DFT results

PBE+U gives monoclinic FeTi2As2O10 (P21/c, monoclinic) a net moment of 0.3 μB/atom.
GGA-PBE gives tetragonal Mn4AuZn3 (P4/mmm, tetragonal) a lattice constant a of 3.090 Å, a lattice constant c of 12.17 Å, a density of 8.759 g/cm³, a mean distance to the nearest neighbour of 2.646 Å, a shortest distance from Mn to its first shell of neighbours of 2.618 Å and a longest distance from Mn to its first shell of neighbours of 3.361 Å.